Calculated properties

With r²SCAN, we obtain for a Ga atom (neighbours O at 1.83, 1.85 and 1.87 Å; H at 1.55 Å; nearest metal Ga at 3.08 Å; 1.55 Å from the defect) at an O vacancy holding one H (charge -1; as H on metal; the missing O was bonded to 3 Ga and 1 Zn; nearest metals Ga at 1.6 Å, Ga at 1.7 Å, Ga at 2.3 Å, Zn at 2.6 Å and Ga at 3.4 Å) in amorphous GaZnO_x (Ga/Zn = 5/1) (remark: not checked against measurements; a learned potential made the glass; metals trap two of the electrons; without the cell's charged background, about 0.2 eV higher per unit of positive charge; with the core hole its sign may differ) an initial-state Ga 1s binding-energy shift (relative to its element's mean in the defect-free film) of -0.17 eV and an initial-state Ga 1s binding-energy shift (relative to the same atom without the defect) of -0.24 eV.